First-principles data

According to ωB97X-D3(BJ), gaseous SbF2Br (name: bromodifluoroantimony) has a distance from the antimony centre to a ligand fluorine atom of 1.895 Å, a R_Sb–Br of 2.457 Å, a Br–Sb–F angle of 96 deg and an angle subtended at Sb by two F atoms of 94 deg. According to HSE06, a K-on-Al substitution (KAl) in ordered In0.125Al0.875N (space group Cm, no. 8) (an ordered alloy, on the 2a site with 4 N neighbours at a mean 1.91 Å) (remark: a lower state may be missing; the host's gap may be too narrow) has a trap level E_t − E_v (−1/−2) of 1.94 eV and a trap depth E_c − E_t (−1/−2) of 2.61 eV. According to r²SCAN-D4/SMD//B3LYP-D4 with no outer waters, the aqueous conversion of [In(NH2OH)(OH)(H2O)4]²⁺ (octahedral, singlet, ligand bound by 1 O on N, protonated at amine N) to [In(NH2OH)(OH)(H2O)5]²⁺ (pentagonal bipyramidal, singlet, ligand bound by 1 amine N, protonated at O on N) (balanced by liquid water; ligand, in any protonation state: hydroxylamine) (remark: not checked against measurements) has a change in standard Gibbs free energy at 25 °C of 25.6 kJ/mol. According to LAK + Boltzmann transport with a constant mean free path, CsCl-type MgAu (r2SCAN structure) (remark: the same calculation in r2SCAN missed its lab check) has an apparent charge-carrier density from the modulus of the mean Hall constant at 295 K of 16.1 ×10²² cm⁻³ and a Hall mobility per nanometre of carrier mean free path (T = 295 K) of 0.441 cm²/(V s). At the HSE06-D3(BJ)//r²SCAN+rVV10 level, the reaction O-H* + MoO2Cl2 → O-MoO2Cl* + HCl at a full inhibitor layer of butanethiol (bound by BuSH + OH* → C4H9S* + H2O; 2.7 per nm²), less one molecule per cell, on OH-terminated amorphous TiO2 (4.1 OH nm⁻²) (1.46 nm² cell) (remark: not checked against measurements; one patch of a glass that a learned potential made) shows a transition-state energy referenced to the reactants at infinite separation of -0.45 eV, an activation barrier from the adsorbed state of 1.05 eV, a change in transition-state energy due to the inhibitor (inhibited − uninhibited, most favorable site on each) of 0.62 eV, an adsorbed-product state energy with respect to the isolated reactants of -0.78 eV and a ΔE_r for non-interacting reactants going to non-interacting products of -0.54 eV. According to HSE06 on r²SCAN geometries, an In atom (bonded to 6 O; to 5 O without the defect; 3.00 Å from the defect) at interstitial H (charge -1; as a hydroxyl; nearest metals In at 2.6 Å, Ga at 2.7 Å, In at 2.8 Å, In at 2.9 Å and In at 2.9 Å) in non-crystalline In–Ga–Zn oxide with [In]:[Ga]:[Zn] = 2:2:1 (remark: such values missed their lab check, which had only other elements; a learned potential made the glass; the structure isn't a minimum in HSE06; metals trap two of the electrons, and in HSE06 such forms are almost never as stable as charge +1; includes a lasting rearrangement of the glass) has a QCC C_Q for In-115 of 195 MHz. At the HSE06 on r²SCAN+rVV10 geometries level, an isolated slab with 6 metal-atom layers built from bulk ferroelectric Pca21 Hf0.5Zr0.5O2 in the (010) orientation (polar axis c, Hf and Zr in alternate planes, with 1 HCl taken up on each face per 27 Å² cell) (remark: not checked against measurements) shows a γ_surf (mean of both faces, relative to the crystal and free HCl at 0 K) of 0.69 J/m², an E − E_ref (ref.: bulk monoclinic P21/c with isolated HCl at 0 K) of 257.4 meV per cation, a relative energy of the parent bulk polymorph, referenced to bulk monoclinic P21/c of 66.5 meV per cation and an E_ads per HCl on the clean slab (negative if exothermic) of -1.886 eV. At the r²SCAN level, beryllium-doped ZrO2 in the polar Pca2_1 phase, Be on 3.12% of cation sites with compensating V_O on 1.56% of O sites ((001) film at -2% biaxial strain, one quasi-random Zr31BeO63 cell, single domain, axis 1 the long one and 3 along the polarization as counted from fluorite) (remark: not checked against measurements) shows an elastic stiffness C11 of 394 GPa, an elastic stiffness C22 of 370 GPa, an elastic stiffness C33 of 388 GPa, an elastic stiffness C23 of 131 GPa, an elastic stiffness C13 of 130 GPa and an elastic stiffness C12 of 182 GPa. According to RPBE on r²SCAN+rVV10 geometries, one Sc atom on free-standing monolayer 1H-MoSe2 with a vacancy of one Mo and all its six Se neighbours (remark: not checked against measurements; may not be converged; the empty opening is metastable; assumes that the spin changes freely; leaving the opening costs more; this method shows no barrier at that structure) has a barrier to cross the sheet from its landing position of -0.01 eV. At the r²SCAN+rVV10 level, the band of the umbrella of SiH3 bonded to Si (one mode per cell) at the reacting site after the step Si2H6(g) → Si2H5* + H* (at two bonded surface atoms (bare Ge and bare Ge)) on otherwise H-terminated Si(110) (1.3 nm² cell) (remark: not checked against measurements; this method's intensities are noisy on Si and Ge, and weak ones by twofold or more; the product may have lower forms) shows an IR intensity per cell with the field normal to the surface of 32 km/mol. At the r²SCAN level, a Ga atom (bonded to 4 O; 3.63 Å from the defect) at interstitial H (charge -1; as a hydroxyl; nearest metals Zn at 2.3 Å, In at 2.4 Å, Zn at 2.4 Å, Zn at 2.5 Å and Zn at 2.8 Å) in amorphous form of InGaZnO4 (remark: not checked against measurements; a learned potential made the glass; it may ionize in a larger cell; metals trap two of the electrons, and in HSE06 such forms are almost never as stable as charge +1; includes a lasting rearrangement of the glass; without the cell's charged background, about 0.2 eV higher per unit of positive charge; with the core hole its sign may differ) shows a ΔE_B(Ga 1s, initial state) with respect to the pristine-film Ga average of -0.09 eV and a Ga 1s binding energy shift without final-state effects, relative to the same atom in the absence of the defect of 0.07 eV. According to B2GP-PLYP-D3(BJ)//ωB97X-D3(BJ), gaseous TaF4(OtBu) (name: (tert-butoxo)tetrafluorotantalum) (remark: not checked against measurements) has an adiabatic ionisation potential (AIP) for forming the rearranged cation of 9.60 eV, an EA_ad of 0.57 eV and a vertical detachment energy (VDE) of the anion of 1.76 eV.